Computed values

[DFT-LDA] TiO2:N (anatase, 2 N in place of O plus 1 vacant O site per 16 f.u.), lowest arrangement found, stress-free, space group Pm, the ideal anatase cell's axes a ≤ b, single domain at 0 K and fixed strain (remark: the same calculation in r2SCAN+rVV10 missed its lab check): average static permittivity ⟨ε_s⟩ = 37.2, static relative permittivity along the a axis = 40.9, static relative permittivity along the b axis = 45.1, c-axis static dielectric constant = 25.6
[transition-state theory on optB88-vdW//r²SCAN+rVV10 (no better than guessing on published processes)] bare Ru(0001) vs. a-SiO2 (4.1 OH/nm²), initial uptake of RuO4 after the inhibitor hexafluoroacetylacetone (enol) (100 Pa; a layer with a one-molecule gap in each cell wherever it stays), 10 Pa precursor partial pressure (remark: r2SCAN+rVV10 missed its lab check on sticking probabilities; first steps on ideal surfaces, not a film's selectivity; one patch of a glass that a learned potential made; the limits are for a further step that takes 1 s or no time; the slab has a lower form; this approach missed its lab check on selectivity; uptake on Ru(0001) may be too high): lower bound on the orders of magnitude by which uptake is faster on Ru(0001) than on SiO2 at 150 °C = 10.1, lower bound on the orders of magnitude by which uptake is faster on Ru(0001) than on SiO2 at 250 °C = 9.0, lower bound on the orders of magnitude by which uptake is faster on Ru(0001) than on SiO2 at 350 °C = 8.2, upper bound on log10 of the uptake-rate ratio, Ru(0001) to SiO2, at 150 °C = 22.2, upper bound on log10 of the uptake-rate ratio, Ru(0001) to SiO2, at 250 °C = 21.1, upper bound on log10 of the uptake-rate ratio, Ru(0001) to SiO2, at 350 °C = 20.3
[optB88-vdW//rev-vdW-DF2] cyclo[CH2CH2CH2CHCHCH] adsorbed on Mo/Si-terminated tetragonal MoSi2(110) (remark: the same calculation in rev-vdW-DF2 missed its lab check): formation energy relative to CH4(g) and H2(g) = 4.53 eV
[scalar-relativistic ωB97M-V] Tc–Os pair (neutral atoms, isolated), lowest state found, head-on (180° c.m. scattering), c.m. energies (remark: not checked against measurements; lacks spin-orbit coupling, which matters here): closest-approach distance at 1 eV = 1.709 Å, closest-approach distance at 3 eV = 1.652 Å, closest-approach distance at 10 eV = 1.532 Å, closest-approach distance at 30 eV = 1.373 Å, closest-approach distance at 100 eV = 1.160 Å
[DFT (PBEsol)] silicon (Si), Cu_i center, at the lowest point of the migration energy curve (remark: the same calculation in r2SCAN missed its lab check): Ω_rel for q = +1 with E_F at the valence-band maximum = 5.4 Å³, relaxation volume in charge state +1 with the Fermi level at the conduction band minimum = 2.4 Å³
[BEEF-vdW on rescaled rev-vdW-DF2 geometries] As substituting for one Ru atom at a depth of 1.3 Å in Al-terminated RuAl(100) (remark: the same calculation in rev-vdW-DF2 missed its lab check on pure metals; metastable, as the impurity lies over 1 eV lower away from the site): substitution energy of As for Ru (As referenced to gas-phase AsH3 minus 3/2 H2, Ru to solid Ru) = 1.38 eV, E_seg (vs. equivalent site 4.3 Å deep, negative when this site is preferred) = 0.80 eV
[harmonic transition-state theory on rev-vdW-DF2] the reaction Si2H6* → SiH3SiH2* + H* on Si-terminated Mo5Si3(110) (remark: this method missed its lab check on barriers; it probably has a faster way to split; no saddle, as the path falls straight to the products; a reactant or product has no intact minimum): log10 of the reverse rate constant in s⁻¹ at 300 °C, per site at unit coverages = 5.6
[rev-vdW-DF2//r²SCAN+rVV10] bare Co(0001) surface, reaction HfCl4 → HfCl3* + Cl* (dissociative adsorption), surface cell area 0.84 nm² (remark: not checked against measurements): adsorption energy prior to reaction, negative for binding = -1.85 eV, reaction energy from separated reactants to product = -1.85 eV
[optB88-vdW//rev-vdW-DF2] scandium monosilicide (ScSi) (Cmcm, #63), (130) surface, outer planes as cut: Si/Sc/Sc/Si at depths of 0.0/0.4/0.8/1.2 Å, axes: 4.0 × 9.9 × 3.7 Å (remark: not checked against measurements): surface energy γ = 1.80 J/m²
[harmonic transition-state theory on optB88-vdW//rev-vdW-DF2] reaction HCOOH* → HCO* + OH* on Ru(10-15) precovered with 0.6 cymene per nm², 1.69 nm² cell, cymene: p-cymene (remark: the same calculation in rev-vdW-DF2 missed its lab check on clean surfaces' barriers; the search may have missed a lower arrangement of the layer; any barrier to entering the layer is left out): common logarithm of the reaction probability per surface collision from the gas phase at 300 °C, layer blocking not included = 0.0
[ωB97M(2)//PBE0-D3(BJ)] gas-phase reaction Mg(iPr)2 → MgH(iPr) + propene (remark: not checked against measurements): heat of reaction at 298 K (ΔH, negative if exothermic) = 73.5 kJ/mol
[PBEsol on HSE06 geometries] gallium nitride (GaN), V_Ga–Mg_Ga pair, charge -1, spin 3/2, about C1 symmetry, nucleus: Ga with 4 N at 1.93 to 1.95 Å, 3.85 Å from the atom with the most spin (remark: the isotropic part lacks core polarization): A_iso(⁶⁹Ga) = -26.6 MHz, ⁶⁹Ga anisotropic hyperfine parameter b (A∥ = a + 2b) = -0.67 MHz
[r2SCAN meta-GGA] Sc/Ta co-doped tetragonal Hf0.5Zr0.5O2 (P42/nmc) with 6.25% Sc and 6.25% Ta on the cation sites, 0 GPa, Hf14Zr14Sc2Ta2O64 quasirandom supercell, single configuration (remark: the same calculation in r2SCAN+rVV10 missed its lab check): energy relative to the polar orthorhombic Pca2_1 phase = 55.4 meV per formula unit
[r2SCAN meta-GGA] titanium monosilicide (TiSi) (Pnma, #62), O_i center, another low-energy site, O with 4 Ti and 2 Si neighbors, 1.91 Å from the nearest ideal Ti lattice position: Bader charge on O = -1.34 e, O Bader volume = 9.0 Å³
[transition-state theory on HSE06-D3(BJ)//r²SCAN+rVV10] α-cristobalite SiO2(101) with 4.9 single silanols per nm², reaction O-SiMe3* + InMe3 → O-InMe2* + SiMe4 (inhibitor's displacement; following O-H* + SiMe3(NMe2) → O-SiMe3* + HNMe2; the grafted Si is bonded to one O of the surface), 1.63 nm² cell (remark: not checked against measurements): lg(k/s⁻¹), adsorbed state → TS, at 100 °C = -18.3, lg(k/s⁻¹), adsorbed state → TS, at 200 °C = -11.8, lg(k/s⁻¹), adsorbed state → TS, at 300 °C = -7.5, lg(k/s⁻¹), adsorbed state → TS, at 400 °C = -4.5
[r2SCAN meta-GGA] self-trapped holes (a peroxide at charge +2) in amorphous In-Ga-Zn oxide (In:Ga:Zn = 4:1:1), on atoms within a few Å of an O site at the top of the valence band, originally bonded to In at 2.05 Å, In at 2.11 Å, In at 2.15 Å, Fermi level at the conduction band minimum, against the perfect film (remark: a learned potential made the glass; not checked against measurements, and a related check on crystals missed; a single hole may be bound too weakly; one site in one model): formation energy of the defect in the +1 charge state = 1.14 eV
[r²SCAN with HSE06 band edges] m-zirconium dioxide, Fe_i center (remark: a lower state may be missing; a charge may not be stable; a further charge may be stable): minimum stable charge state = -2 e
[r²SCAN + transition-state theory with a kT/h prefactor] an O vacancy near the interface of amorphous SiO2 on amorphous InGaZnO4, 5.5 Å into the amorphous SiO2 from interface 1, total charge +1, reaction: among the atoms of Si-H-Si, a step that breaks O-Si and Si-H and forms In-O, O-H and Si-Si (remark: one path at one site in one model; a more direct path may be much lower; not checked against measurements): log10 of the zero-point-energy-corrected forward reaction frequency in Hz (s⁻¹) at 125 °C = -51.2, log10 of the zero-point-energy-corrected forward reaction frequency in Hz (s⁻¹) at 400 °C = -24.8, base-10 logarithm of the reverse rate constant (s⁻¹) including zero-point energy at 125 °C = -31.1, base-10 logarithm of the reverse rate constant (s⁻¹) including zero-point energy at 400 °C = -12.9
[ωB97X-D3(BJ)] gaseous GeHFCl⁻, singlet, anion of: chlorofluorogermyl radical: net atomic charge of germanium in the Hirshfeld scheme = -0.06 e, net atomic charge of hydrogen in the Hirshfeld scheme = -0.17 e, net atomic charge of fluorine in the Hirshfeld scheme = -0.36 e, net atomic charge of chlorine in the Hirshfeld scheme = -0.41 e
[ωB97X-D3(BJ)] product complex of the gas-phase reaction Si(CH3)2(N(CH3)2)2 + HOSiH2OSiH2OH → Si(CH3)2(N(CH3)2)(OSiH2OSiH2OH) + HN(CH3)2, singlet; second reactant: a molecular model of a pair of neighbouring silanols; surface modeled: silica: H-N bond distance (bond that forms during the reaction) = 1.02 Å, H-N MBO (bond formed on reaction) = 0.93
[r²SCAN ΔSCF on r²SCAN+rVV10 geometries] amorphous Al2O3 surface at a coverage of 7.2 OH per nm², O atom (bonded to H and C; donating an H bond to O) of intact adsorbed acetic acid, adsorbate coverage of 0.90 per nm² (remark: not checked against measurements; one small patch, and a learned potential made the glass; the surface is metastable, as it has a lower form): BE(O 1s) − BE(O 1s of O bonded to H and C in gaseous AcOH) = -1.01 eV, initial-state part of the O 1s shift (relative to O bonded to H and C in gaseous AcOH) = 0.35 eV, final-state (screening) part of the O 1s shift (relative to O bonded to H and C in gaseous AcOH) = -1.36 eV
[r2SCAN meta-GGA] indium nitride (InN) (P63mc, #186), Ga substituting for In at the I1 intrinsic stacking fault on (0001), defect charge of 0: Bader charge on Ga at the site closest to the fault plane = 1.64 e, d_NN(Ga), site closest to fault plane = 1.992 Å, Bader charge of Ga far from the fault = 1.64 e, nearest-neighbor distance of Ga far from the fault = 1.991 Å, relaxation volume far from the fault = -9.5 Å³
[HSE06 on r²SCAN geometries] amorphous InGaZnO4, O atom (bonded to 1 In and 3 Zn; to 1 In and 2 Zn without the defect; 2.60 Å from the defect) at interstitial H (charge -1; as H on metal; nearest metals Zn at 1.8 Å, Ga at 1.8 Å, In at 2.1 Å, In at 2.7 Å and Zn at 3.1 Å) (remark: such values missed their lab check; a learned potential made the glass; usually not the lowest form at this charge): oxygen-17 quadrupolar coupling C_Q = -3.77 MHz
[r2SCAN meta-GGA] amorphous 3:1:1 indium-gallium-zinc oxide, O atom (bonded to 2 In and 2 Ga at 1.89 to 2.28 Å), melt-quench model no. 4, without defects (remark: such values missed their lab check; a learned potential made the glass): oxygen-17 quadrupolar coupling C_Q = 1.67 MHz, EFG tensor asymmetry = 0.76